| Formula | System | Theory | Remark | Result |
|---|---|---|---|---|
| wurtzite-structure ZnO containing 16.7 at.% lithium and 16.7 at.% gallium relative to total cations | stress-free, one Zn32Li8Ga8O48 SQS, most favourable unconstrained ferroelectric reversal path identified in a cell of 48 f.u. | LDA | not checked against measurements | activation barrier for ferroelectric switching 54.3 meV per formula unit |
| La-doped polar orthorhombic ZrO2 (Pca2₁) with La on 6.25% of cation sites and charge-compensating vacancies on 1.56% of O sites | (111) thin film, +2% epitaxial strain, one Zr30La2O63 SQS supercell, lowest unconstrained path found for ferroelectric switching of 32 f.u. | r²SCAN+rVV10 | not checked against measurements | activation barrier for ferroelectric switching 32.4 meV per formula unit |
| wurtzite GaN with Zn on 16.7% of the cation sites and Zr on 16.7% of the cation sites | (0001) film at -2% biaxial strain, one quasi-random Ga32Zn8Zr8N48 cell, lowest unconstrained path found for polarization reversal in 48 formula units | PBEsol | not checked against measurements | activation barrier for ferroelectric switching 97.0 meV per formula unit |
| Lu-doped polar orthorhombic Hf0.5Zr0.5O2 (Pca2₁) with Lu on 6.25% of cation sites and charge-compensating vacancies on 1.56% of O sites | biaxially strained (0%) (111) film, single Hf15Zr15Lu2O63 SQS, coherent polarization reversal through the tetragonal structure | PBEsol | not checked against measurements; probably an upper bound | activation barrier for ferroelectric switching 45.9 meV per formula unit |
| wurtzite-structure AlN containing 6.25 at.% magnesium and 2.08 at.% molybdenum relative to total cations | zero stress, single Al44Mg3MoN48 SQS, homogeneous polarization switching via the nonpolar h-BN-like phase | r²SCAN | not checked against measurements | activation barrier for ferroelectric switching 187.9 meV per formula unit; energy difference between the reversed and initial states at fixed dopant positions -5.0 meV per formula unit; c-axis spontaneous polarization, half the polarization change on switching 131.8 μC/cm² |
| La-doped polar orthorhombic Hf0.75Zr0.25O2 (Pca2₁) with La on 12.5% of cation sites and charge-compensating vacancies on 3.12% of O sites | zero external stress, single Hf21Zr7La4O62 SQS cell, concerted ferroelectric switching by O migration across the cation layers via Pbcm | PBEsol | not checked against measurements; includes an atom's hop to another site | activation barrier for ferroelectric switching 159.8 meV per formula unit; energy difference between the reversed and initial states at fixed dopant positions 28.9 meV per formula unit; c-axis spontaneous polarization, half the polarization change on switching 69.6 μC/cm² |
| wurtzite Zn0.67Mg0.33O with Hf on 4.17% of the cation sites and compensating vacancies on 4.17% of the cation sites | stress-free, one quasi-random Zn28Mg16Hf2O48 cell, lowest unconstrained path found for polarization reversal in 48 formula units | PBEsol | not checked against measurements | activation barrier for ferroelectric switching 18.7 meV per formula unit |
| wurtzite-structure AlN containing 16.7 at.% calcium and 16.7 at.% titanium relative to total cations | (0001) film with εxx = εyy = +1% in the film plane, one Al32Ca8Ti8N48 SQS supercell, all dipoles reversed together via the layered hexagonal structure | r²SCAN+rVV10 | not checked against measurements | activation barrier for ferroelectric switching 271.3 meV per formula unit; energy difference between the reversed and initial states at fixed dopant positions -5.2 meV per formula unit; c-axis spontaneous polarization, half the polarization change on switching 113.7 μC/cm² |
| wurtzite ZnO doped with Sc (12.5% of cation sites), charge-compensated by cation vacancies (6.25% of cation sites) | stress-free, one Zn39Sc6O48 SQS, most favourable unconstrained ferroelectric reversal path identified in a cell of 48 f.u. | r²SCAN+rVV10 | not checked against measurements | activation barrier for ferroelectric switching 31.7 meV per formula unit |
| polar o-Hf0.5Zr0.5O2 co-doped on the cation sublattice with La (6.25%) and P (6.25%) | all stresses relaxed to zero, one SQS model Hf14Zr14La2P2O64, homogeneous (not domain-wall) switching with polar and spacer layers swapped | PBEsol | not checked against measurements; the polar phase is strongly distorted; a more distorted form of the stress-free polar phase is lower | activation barrier for ferroelectric switching 32.1 meV per formula unit; energy difference between the reversed and initial states at fixed dopant positions 14.1 meV per formula unit; c-axis spontaneous polarization, half the polarization change on switching 42.6 μC/cm² |
| polar orthorhombic (Pca21) ZrO2 with Y on 9.38% of the cation sites and V on 9.38% of the cation sites | stress-free, one quasi-random Zr26Y3V3O64 cell, lowest unconstrained path found for polarization reversal in 32 formula units | r²SCAN | not checked against measurements; the polar phase is strongly distorted; the path passes a structure below both polar states | activation barrier for ferroelectric switching 12.2 meV per formula unit |
| wurtzite-structure AlN containing 8.33 at.% magnesium and 8.33 at.% silicon relative to total cations | (0001) film with εxx = εyy = -2% in the film plane, one Al40Mg4Si4N48 SQS supercell, all dipoles reversed together via the layered hexagonal structure | r²SCAN+rVV10 | not checked against measurements | activation barrier for ferroelectric switching 581.4 meV per formula unit; energy difference between the reversed and initial states at fixed dopant positions 2.1 meV per formula unit; c-axis spontaneous polarization, half the polarization change on switching 144.9 μC/cm² |
| polar orthorhombic (Pca21) Hf0.5Zr0.5O2 with Ce on 12.5% of the cation sites | (111) film at 0% biaxial strain, one quasi-random Hf14Zr14Ce4O64 cell, lowest unconstrained path found for polarization reversal in 32 formula units | LDA | not checked against measurements | activation barrier for ferroelectric switching 26.6 meV per formula unit |
| polar orthorhombic (Pca21) ZrO2 with Sc on 12.5% of the cation sites and compensating vacancies on 3.12% of the O sites | (001) film at 0% biaxial strain, one quasi-random Zr28Sc4O62 cell, uniform polarization reversal with oxygen crossing the cation planes, through Pbcm | r²SCAN+rVV10 | not checked against measurements | activation barrier for ferroelectric switching 169.0 meV per formula unit; energy difference between the reversed and initial states at fixed dopant positions 12.7 meV per formula unit; c-axis spontaneous polarization, half the polarization change on switching 74.4 μC/cm² |
| w-BeO:Zn with Zn at 4.17% of cation sites | stress-free, one Be46Zn2O48 SQS, most favourable unconstrained ferroelectric reversal path identified in a cell of 48 f.u. | HSE06 on r²SCAN+rVV10 geometries | not checked against measurements | activation barrier for ferroelectric switching 51.3 meV per formula unit |
| w-GaN:Sb with Sb at 16.7% of cation sites | stress-free, one Ga40Sb8N48 SQS, most favourable unconstrained ferroelectric reversal path identified in a cell of 48 f.u. | HSE06 on r²SCAN+rVV10 geometries | not checked against measurements; may not be the barrier out of the starting state; the saddle is unconfirmed | activation barrier for ferroelectric switching 51.5 meV per formula unit |
| wurtzite-structure GaN containing 8.33 at.% lithium and 8.33 at.% tantalum relative to total cations | stress-free, one Ga40Li4Ta4N48 SQS, most favourable unconstrained ferroelectric reversal path identified in a cell of 48 f.u. | r²SCAN+rVV10 | not checked against measurements | activation barrier for ferroelectric switching 83.2 meV per formula unit |
| polar o-Hf0.5Zr0.5O2 co-doped on the cation sublattice with Y (6.25%) and Ta (6.25%) | (001) thin film, 0% epitaxial strain, one Hf14Zr14Y2Ta2O64 SQS supercell, lowest unconstrained path found for ferroelectric switching of 32 f.u. | r²SCAN | not checked against measurements | activation barrier for ferroelectric switching 37.3 meV per formula unit |
| polar orthorhombic (Pca21) Hf0.5Zr0.5O2 with Sr on 3.12% of the cation sites and compensating vacancies on 1.56% of the O sites | (001) film at -3% biaxial strain, one quasi-random Zr16Hf15SrO63 cell, uniform polarization reversal through the tetragonal structure | r²SCAN+rVV10 | not checked against measurements | activation barrier for ferroelectric switching 59.3 meV per formula unit; energy difference between the reversed and initial states at fixed dopant positions 39.7 meV per formula unit; c-axis spontaneous polarization, half the polarization change on switching 56.1 μC/cm² |
| polar o-Hf0.5Zr0.5O2 co-doped on the cation sublattice with Ba (3.12%) and W (3.12%) | all stresses relaxed to zero, one SQS model Hf15Zr15BaWO64, homogeneous (not domain-wall) switching with polar and spacer layers swapped | r²SCAN | not checked against measurements | activation barrier for ferroelectric switching 41.0 meV per formula unit; energy difference between the reversed and initial states at fixed dopant positions 1.3 meV per formula unit; c-axis spontaneous polarization, half the polarization change on switching 49.1 μC/cm² |
| polar o-ZrO2 co-doped on the cation sublattice with La (6.25%) and Ta (6.25%) | biaxially strained (0%) (001) film, single Zr28La2Ta2O64 SQS, coherent polarization reversal by exchange of the polar and nonpolar spacer layers | LDA | not checked against measurements | activation barrier for ferroelectric switching 23.9 meV per formula unit; energy difference between the reversed and initial states at fixed dopant positions -3.4 meV per formula unit; c-axis spontaneous polarization, half the polarization change on switching 53.9 μC/cm² |
| polar orthorhombic (Pca21) HfO2 with La on 3.12% of the cation sites and V on 3.12% of the cation sites | stress-free, one quasi-random Hf30LaVO64 cell, uniform polarization reversal with oxygen crossing the cation planes, through Pbcm | PBEsol | not checked against measurements | activation barrier for ferroelectric switching 149.5 meV per formula unit; energy difference between the reversed and initial states at fixed dopant positions -1.4 meV per formula unit; c-axis spontaneous polarization, half the polarization change on switching 71.5 μC/cm² |
| Lu-doped polar orthorhombic ZrO2 (Pca2₁) with Lu on 6.25% of cation sites and charge-compensating vacancies on 1.56% of O sites | (001) layer under equibiaxial strain of +2%, one Zr30Lu2O63 special quasi-random cell, domain-wall-free switching through Pbcm with oxygen displaced across the cation layers | HSE06 on r²SCAN+rVV10 geometries | not checked against measurements | activation barrier for ferroelectric switching 181.6 meV per formula unit |
| polar o-phase of Hf0.5Zr0.5O2 (Pca2₁) | biaxially strained (-1%) (011) film, single Hf16Zr16O64 SQS, coherent polarization reversal through the tetragonal structure | r²SCAN | not checked against measurements | activation barrier for ferroelectric switching 60.3 meV per formula unit; c-axis spontaneous polarization, half the polarization change on switching 54.4 μC/cm² |